DFT results

monoclinic Ga$_{7}$AlAs$_{2}$Sb$_{6}$ in Pm; r²SCAN; lattice constant a 8.533 Å; length of lattice vector b 4.268 Å; c-axis lattice parameter 12.03 Å; calculated density 5.289 g/cc; average nearest-neighbor distance ⟨d$_{NN}$⟩ 2.568 Å; β (conventional cell) 90.03 degrees
trigonal MgCu$_{2}$F$_{6}$ in P$\bar{3}$1m; r²SCAN; mean atomic volume 10.9 Å3/atom